DD-RSH-CAM + a hydrogenic model with r2SCAN's band mass gives a Pt interstitial defect in rutile stannic oxide (remark: a lower state may be missing; spin-orbit coupling matters here, and is left out; less sure for a partly filled d or f shell; the host's gap may be too wide; this method missed its lab check) a transition level ε(2+/+) measured from the VBM of 4.04 eV, a transition level ε(2+/+) measured down from the CBM of 0.10 eV, a transition level ε(+/0) measured from the VBM of 4.12 eV and a transition level ε(+/0) measured down from the CBM of 0.03 eV. r2SCAN+rVV10 with HSE06 band edges + a hydrogenic model with r2SCAN's band mass gives a substitutional Be impurity at the Al site in aluminum antimonide (AlSb) (remark: spin-orbit coupling matters here, and is left out; this method missed its lab check) a transition level ε(0/-) measured from the VBM of 0.06 eV and a transition level ε(0/-) measured down from the CBM of 1.70 eV. hybrid DFT (HSE06) predicts that a P interstitial defect in rutile magnesium fluoride (remark: a lower state may be missing; an unsure finite-size correction; the host's gap may be too narrow; this method missed its lab check) has a transition level ε(5+/3+) measured from the VBM of 2.62 eV and a transition level ε(5+/3+) measured down from the CBM of 6.85 eV. HISS predicts that Pd on Al's site in alpha-Al2O3 (space group R-3c) (net spin 1 μB at charge 0 and 2 μB at charge -1) (remark: this method missed its lab check) has a transition level ε(0/-) measured from the VBM of 3.97 eV and a transition level ε(0/-) measured down from the CBM of 5.47 eV. hybrid DFT (HSE06) predicts that O substituting for Se in free-standing monolayer GaSe (remark: depends on the cell's size; such values missed their lab check) has a transition level ε(0/-) measured from the VBM of 2.93 eV, a transition level ε(0/-) measured down from the CBM of -0.08 eV and a (0/-1) transition level referenced to vacuum of -3.38 eV. r2SCAN+rVV10 + SOC gives substitutional O2 on the Se site in a freestanding 2H-WSe2 monolayer (remark: such values missed their lab check) a transition level ε(0/-) measured from the VBM of 1.68 eV, a transition level ε(0/-) measured down from the CBM of -0.27 eV and a (0/-1) transition level referenced to vacuum of -3.40 eV. DD-RSH-CAM gives a substitutional Mo impurity at the Al site in cubic aluminium phosphide (remark: less sure for a partly filled d or f shell) a transition level ε(+/0) measured from the VBM of 1.53 eV, a transition level ε(+/0) measured down from the CBM of 0.96 eV, a transition level ε(0/-) measured from the VBM of 2.17 eV and a transition level ε(0/-) measured down from the CBM of 0.32 eV. HISS gives a H interstitial defect in hafnon (hafnium orthosilicate) (net spin 1 μB at charge 0 and 0 μB at charge -1) (remark: one charge is never the lowest (negative U); this method missed its lab check) a transition level ε(0/-) measured from the VBM of 4.11 eV and a transition level ε(0/-) measured down from the CBM of 4.10 eV. HISS gives C on O's site in β-Ga2O3 (space group C2/m) (on the O site with 4 Ga neighbours at a mean 2.01 Å, net spin 1 μB at charge -1 and 0 μB at charge -2, in a metastable form at charge -1) (remark: this method missed its lab check) a transition level ε(-/2-) measured from the VBM of 3.98 eV and a transition level ε(-/2-) measured down from the CBM of 1.41 eV. DD-r2SCAN gives a substitutional S impurity at the O site in monoclinic hafnium dioxide (on the O site with 3 Hf neighbours at a mean 2.08 Å, net spin 0 μB at charge +6 and 1 μB at charge +5, in a metastable form at charge +5) (remark: it has rearranged away from the named sites; the same atoms are lower as another defect; one charge is never the lowest (negative U); an unsure charge correction) a transition level ε(6+/5+) measured from the VBM of 3.28 eV and a transition level ε(6+/5+) measured down from the CBM of 3.30 eV. HISS predicts that a vacancy of Si in diamond cubic Si (space group Fd-3m) (net spin 0 μB at charge 0 and 1 μB at charge -1) (remark: the spin is unsure; this method missed its lab check) has a transition level ε(0/-) measured from the VBM of 0.93 eV and a transition level ε(0/-) measured down from the CBM of 0.49 eV. hybrid DFT (HSE06) predicts that Sc on Ga's site next to a vacancy of N in wurtzite GaN (space group P63mc) (net spin 1 μB at charge +2 and 0 μB at charge +1) has a transition level ε(2+/+) measured from the VBM of 0.38 eV and a transition level ε(2+/+) measured down from the CBM of 2.83 eV. DD-r2SCAN gives a substitutional Hg impurity in cubic diamond (carbon) (net spin 2 μB at charge 0 and 1 μB at charge -1) (remark: the spin is unsure) a transition level ε(0/-) measured from the VBM of 2.93 eV and a transition level ε(0/-) measured down from the CBM of 2.66 eV. hybrid DFT (HSE06) predicts that a substitutional La impurity at the B site in c-boron nitride (remark: not converged with the cell's size; less sure for a partly filled d or f shell; the host's gap may be too narrow) has a transition level ε(+/0) measured from the VBM of 0.82 eV and a transition level ε(+/0) measured down from the CBM of 4.97 eV. hybrid DFT (HSE06) predicts that an Ag interstitial defect in ferroelectric orthorhombic zirconium oxide (remark: a lower state may be missing; the carriers may be the host's own; less sure for a partly filled d or f shell; the host's gap may be too narrow; this method missed its lab check) has a transition level ε(3+/2+) measured from the VBM of 0.87 eV, a transition level ε(3+/2+) measured down from the CBM of 4.66 eV, a transition level ε(2+/+) measured from the VBM of 1.34 eV, a transition level ε(2+/+) measured down from the CBM of 4.18 eV, a transition level ε(+/-) measured from the VBM of 4.36 eV and a transition level ε(+/-) measured down from the CBM of 1.17 eV. r2SCAN with HSE06 band edges predicts that Pb on C's site in 4H-SiC (space group P63mc) (on the 2b site with 4 Si neighbours at a mean 1.88 Å) (remark: spin-orbit coupling matters here, and is left out; an unsure finite-size correction; the host's gap may be too narrow) has a transition level ε(3+/2+) measured from the VBM of 0.44 eV and a transition level ε(3+/2+) measured down from the CBM of 2.70 eV.